DFT results

formula  space group  case  functional  remark  result  expt.
InGa₂P₃  Imm2  Si replacing P (next to 2 Ga and 2 In), doped with 6.67% silicon, biaxially strained by -1% in the ordered crystal's own (001) plane  DFT-PBEsol  -  unit-cell edge length a 3.897 Å; cell length b 11.71 Å; c-axis length 5.680 Å; ⟨dNN⟩ (dopant site, 4-fold coordination) 2.440 Å; relative change in volume per atom 0.570 %  -
In3Ga2P3As2  Imm2  -  PET-MAD-S 1.6 (machine-learned potential)  -  wavenumber of the lowest-lying optical phonon at the Brillouin zone centre (negative if imaginary) 47.43 cm-1  -
CaCoAuAl₉  P6̄m2  neutral Co on the Al site (10-fold site), 24-atom supercell, elemental reference states  DFT-PBEsol  -  ΔEf -0.56 eV  -
(110) cubic aluminum phosphide surface  -  7.7 Å thick  DFT (LDA)  -  calculated bandgap 1.29 eV  bulk AlP (zincblende, F-43m): band gap 2.42 eV (300 K, indirect)
(101̄0) wurtzite indium nitride surface  P6₃mc  9.1 Å thick  DFT (LDA)  -  mean nearest-neighbour distance 2.071 Å; separation of the film's two opposite outermost atomic planes 7.049 Å; minimum atomic pair distance r_min 2.017 Å  -
L12 AgPd₃  -  -  EAM (force field)  -  bulk elastic modulus 172 GPa  -
(100) Te₈Se surface  C2  11.1 Å thick  DFT-PBEsol  -  electron affinity χ 4.22 eV  -
CsPbBr₃ (cesium lead bromide)  I4/mcm  neutral missing Pb atom, 30-atom supercell, elemental reference states  DFT-PBE  doubtful  ΔEf 3.27 eV  -
(110) chalcopyrite copper gallium sulfide surface  -  5.6 Å thick  PBEsol+D3  doubtful: it includes the strain energy of another functional's geometry  E_surf 0.86 J m⁻²  -
CdNiCl₄  C2/m  2D sheet, 2 monolayers  HSEsol  -  calculated bandgap 4.21 eV  -
InGa3As2Sb2  P3m1  Mg substituting for Ga (site 3 of 3), under +1.6% of biaxial strain in the (0001) plane, 1 in 12  DFT-PBE  doubtful  substitution energy -0.37 eV  -
Fe (iron)  Im3̄m  (111) slab, 12.7 Å thick  DFT-PBE  -  net spin moment 2.06 μB per atom  -